Computed values

Q: What does r2SCAN+rVV10 give for the reaction O-H* + O-SiH3* → (O)2SiH2* + H2 (later ligand exchange; following O-H* + SiH3(NiPr2) → O-SiH3* + HNiPr2; the grafted Si is bonded to one O of the surface) on OH-terminated α-cristobalite SiO$_{2}$(101) with 4.9 OH nm⁻² as single silanols (1.63 nm² cell)?
A: The calculated pre-reaction bandgap of the thin slab with surface states included is 6.60 eV, the calculated band gap of the thin slab at the transition state (surface states included) is 5.65 eV and the calculated thin-slab E$_{g}$ including surface states after reaction and desorption of any gaseous byproduct is 6.56 eV.

Q: What does RPBE//rev-vdW-DF2 give for the Mo–N(CH$_{3}$)$_{2}$ bond scission step Mo((CH$_{3}$)$_{3}$CN)2(N(CH$_{3}$)$_{2}$)2* → Mo((CH$_{3}$)$_{3}$CN)2(N(CH$_{3}$)$_{2}$)* + N(CH$_{3}$)$_{2}$* on an Mo(321) surface carrying 16.2 B atoms nm⁻² (1.67 nm² cell) (remark: an adsorbed state may be short-lived)?
A: The reaction barrier measured from the adsorbed reactant is 0.19 eV.

Task: estimate the r2SCAN on HSE06 geometries result for the H–Cl complex (H$_{\mathrm{i}}$–Cl$_{\mathrm{O}}$) in m-ZrO$_{2}$ (charge -1, spin 1/2, on the O site with 3 Zr at a mean 2.09 Å, about C1 symmetry, nucleus: Zr with 6 O at 2.04 to 2.38 Å, 1 H at 2.11 Å and 1 Cl at 2.73 Å, 3.56 Å from the atom with the most spin) (remark: not checked against measurements).
Answer: ⁹¹Zr quadrupole coupling constant C$_{Q}$ -38.5 MHz

Task: estimate the optB88-vdW//rev-vdW-DF2 result for CH3N adsorbed on Al-terminated Ni2Al3(10-11) (remark: the same calculation in rev-vdW-DF2 missed its lab check).
Answer: reaction energy to form it from the gases CH$_{4}$, NH$_{3}$ and H$_{2}$ -0.43 eV

Task: estimate the optB88-vdW//rev-vdW-DF2 result for the reaction Ir(acac)(CO)2* → Ir(CH3C(O)CC(CH3)O)(CO)2* + H* on Ir(211) precovered with 1.6 acac per nm² (1.82 nm² cell, acac: acetylacetonate) (remark: the same calculation in rev-vdW-DF2 missed its lab check on clean surfaces' barriers; the layer has a lower arrangement that the search missed; the layer rearranges into a higher form than its reference, and a lower one may exist; the search may have missed a lower arrangement of the layer).
Answer: apparent activation barrier, referenced to the gas-phase reactant -2.94 eV and difference in gas-referenced transition-state energy between the covered and clean surfaces (covered − clean) 0.19 eV

Q: What does rev-vdW-DF2 give for cyclo[CH(SiCl)CHCHCHCH]/HfSi(210) (Si termination, b < c < a) (remark: this method missed its lab check)?
A: The energy of formation from HCl(g), SiH$_{4}$(g), CH$_{4}$(g) and H$_{2}$(g) is 3.32 eV.

Q: What does HSE06 on r2SCAN geometries give for an O atom (bonded to 1 In and 3 Zn; 3.06 Å from the defect) at interstitial H (charge -1; as H on metal; nearest metals Zn at 1.7 Å, In at 1.9 Å, In at 3.1 Å, Zn at 3.2 Å and In at 3.2 Å) in amorphous In-Ga-Zn oxide (In:Ga:Zn = 4:1:1) (remark: such values missed their lab check; a learned potential made the glass; usually not the lowest form at this charge)?
A: The ¹⁷O quadrupole coupling constant (C_Q) is -1.47 MHz.

Task: estimate the r2SCAN+rVV10 on rescaled r2SCAN geometries result for interstitial Cl in orthorhombic RhSi (Pnma) (Cl takes a site of Si and pushes that atom out, under 1 bar of Cl2, if no compound forms) (remark: not checked against measurements).
Answer: log₁₀ c$_{eq}$ (dissolved Cl atoms per host atom, T = 100 °C) -71.1, log₁₀ c$_{eq}$ (dissolved Cl atoms per host atom, T = 400 °C) -41.5 and log₁₀ c$_{eq}$ (dissolved Cl atoms per host atom, T = 800 °C) -27.7